Computed values

Within DD-r2SCAN, C at the N position (CN) in BN (boron nitride) (F-43m, No. 216) (net spin 1 μB at charge 0 and 0 μB at charge -1) (remark: from an extrapolated curve; such barriers missed their lab check, and real ones can be far lower) is found to have a ΔEb for hole capture, q = -1 (classical, from potential energy curves along the configuration coordinate) of 0.18 eV and an Eb (Marcus), hole capture, q = -1 of 0.07 eV.
Cu at the Zr position (CuZr) in monoclinic zirconia (P2_1/c, No. 14) (net spin 1 μB at charge -2 and 0 μB at charge -3) was studied in DD-r2SCAN (remark: such barriers missed their lab check, and real ones can be far lower), where its classical e⁻ capture barrier (CCD curve crossing, q_initial = -2) equals 0.01 eV and its Marcus barrier for electron capture in charge state -2 equals 0.01 eV.
Within HISS, a complex of antisite Si on the C sublattice and interstitial F (Si_C–F_i) in 4H-silicon carbide (on the hexagonal site of C, net spin 0 μB at charge +1 and 1 μB at charge 0, in a metastable form at charge +1) (remark: one charge is never the lowest (negative U); one vibration describes it poorly; such barriers missed their lab check, and real ones can be far lower) is found to have a ΔEb for hole capture, q = 0 (classical, from potential energy curves along the configuration coordinate) of 0.27 eV.
Within DD-r2SCAN, a complex of C at the Si position and Ti at the Si position (CSi–TiSi) in beta-silicon nitride (P6_3/m, No. 176) (net spin 1 μB at charge -1 and 0 μB at charge -2, in a metastable form at charge -1) (remark: the spin is unsure; a lower electronic state was found; from an extrapolated curve; such barriers missed their lab check, and real ones can be far lower) is found to have a ΔEb for hole capture, q = -2 (classical, from potential energy curves along the configuration coordinate) of 1.81 eV.
Within HSE06, Pd at the Al position (PdAl) in wurtzite aluminum nitride (P6_3mc, No. 186) (net spin 1 μB at charge +2 and 2 μB at charge +1) (remark: such barriers missed their lab check, and real ones can be far lower) is found to have a ΔEb for hole capture, q = +1 (classical, from potential energy curves along the configuration coordinate) of 0.06 eV and an Eb (Marcus), hole capture, q = +1 of 0.06 eV.
Cu at the Ga position (CuGa) in zinc blende gallium arsenide (F-43m, No. 216) (net spin 1 μB at charge -1 and 0 μB at charge -2) was studied in HISS (remark: such barriers missed their lab check, and real ones can be far lower), where its classical e⁻ capture barrier (CCD curve crossing, q_initial = -1) equals 1.90 eV, its Marcus barrier for electron capture in charge state -1 equals 2.14 eV and its Eb (Marcus), hole capture, q = -2 equals 0.48 eV.
Within HSE06, a complex of Li at the Ga position and interstitial H (Li_Ga–H_i) in beta-gallium oxide (C2/m, No. 12) (on the Ga site with 4 O neighbours at a mean 1.84 Å, net spin 1 μB at charge 0 and 0 μB at charge -1) (remark: the carrier changes its orbital on the way; the host also self-traps holes; from an extrapolated curve; such barriers missed their lab check, and real ones can be far lower) is found to have a ΔEb for hole capture, q = -1 (classical, from potential energy curves along the configuration coordinate) of 0.01 eV.
A complex of a Sn substitutional and a Zn substitutional (SnSi–ZnSi) in diamond cubic silicon (net spin 1 μB at charge -1 and 0 μB at charge -2) was studied in DD-r2SCAN (remark: from an extrapolated curve; such barriers missed their lab check, and real ones can be far lower), where its ΔEb for hole capture, q = -2 (classical, from potential energy curves along the configuration coordinate) equals 1.67 eV.
Within HSE06, La at the Hf position (LaHf) in HfZrO4 (HZO) (Pc, No. 7) (net spin 2 μB at charge +1 and 1 μB at charge 0) (remark: the same atoms are lower as another defect; the host also self-traps holes; from an extrapolated curve; such barriers missed their lab check, and real ones can be far lower) is found to have a ΔEb for hole capture, q = 0 (classical, from potential energy curves along the configuration coordinate) of 0.06 eV and an Eb (Marcus), hole capture, q = 0 of 0.08 eV.
Within DD-r2SCAN, Cr at the Cd position (CrCd) in zinc blende cadmium telluride (net spin 3 μB at charge +1 and 4 μB at charge 0) (remark: from an extrapolated curve; such barriers missed their lab check, and real ones can be far lower) is found to have a classical e⁻ capture barrier (CCD curve crossing, q_initial = +1) of 1.97 eV, a Marcus barrier for electron capture in charge state +1 of 2.18 eV, a ΔEb for hole capture, q = 0 (classical, from potential energy curves along the configuration coordinate) of 0.00 eV and an Eb (Marcus), hole capture, q = 0 of 0.00 eV.
Sn at the La position (SnLa) in hexagonal lanthanum oxide (P-3m1, No. 164) (net spin 1 μB at charge 0 and 0 μB at charge -1) was studied in HSE06 (remark: one charge is never the lowest (negative U); the host also self-traps holes; such barriers missed their lab check, and real ones can be far lower), where its ΔEb for hole capture, q = -1 (classical, from potential energy curves along the configuration coordinate) equals 0.52 eV and its Eb (Marcus), hole capture, q = -1 equals 0.37 eV.
Within HISS, In at the Al position (InAl) in α-alumina (R-3c, No. 167) (net spin 0 μB at charge 0 and 1 μB at charge -1) (remark: one charge is never the lowest (negative U); from an extrapolated curve; such barriers missed their lab check, and real ones can be far lower) is found to have a classical e⁻ capture barrier (CCD curve crossing, q_initial = 0) of 0.05 eV and a Marcus barrier for electron capture in charge state 0 of 0.06 eV.
Within r2SCAN, Ru at the Ti position (RuTi) in tetragonal strontium titanate (net spin 1 μB at charge -1 and 0 μB at charge -2) (remark: the carrier changes its orbital on the way; depends on the cell's size; may include a distortion of the host itself; from an extrapolated curve; such barriers missed their lab check, and real ones can be far lower) is found to have a ΔEb for hole capture, q = -2 (classical, from potential energy curves along the configuration coordinate) of 1.03 eV.
A complex of an As substitutional and a C substitutional (AsGe–CGe) in α-germanium (net spin 1 μB at charge 0 and 0 μB at charge -1) was studied in r2SCAN (remark: the pair isn't bound at some charges; from an extrapolated curve; such barriers missed their lab check, and real ones can be far lower), where its ΔEb for hole capture, q = -1 (classical, from potential energy curves along the configuration coordinate) equals 0.23 eV.
Within HSE06, Zn on Hf's site in HfSiO4 (I41/amd) (net spin 1 μB at charge -1 and 0 μB at charge -2) (remark: one charge is never the lowest (negative U); the carrier changes its orbital on the way; from an extrapolated curve; such barriers missed their lab check, and real ones can be far lower) is found to have a ΔEb for hole capture, q = -2 (classical, from potential energy curves along the configuration coordinate) of 0.01 eV.
A complex of Li at the Zn position and N at the O position (LiZn–NO) in InGaZnO4 (IGZO) (P2/m, No. 10) (with its cations ordered, on the O site with 2 Ga + 2 Zn neighbours at a mean 2.03 Å, net spin 2 μB at charge +2 and 1 μB at charge +1, in a metastable form at charge +1) was studied in HISS (remark: one charge is never the lowest (negative U); one vibration describes it poorly; such barriers missed their lab check, and real ones can be far lower), where its classical e⁻ capture barrier (CCD curve crossing, q_initial = +2) equals 0.08 eV, its Marcus barrier for electron capture in charge state +2 equals 0.05 eV, its ΔEb for hole capture, q = +1 (classical, from potential energy curves along the configuration coordinate) equals 0.01 eV and its Eb (Marcus), hole capture, q = +1 equals 0.00 eV.